NaLiBa2H6 (Fm-3m), start: r²SCAN by GW (G0W0 from r2SCAN) => calculated E_gap 4.2 eV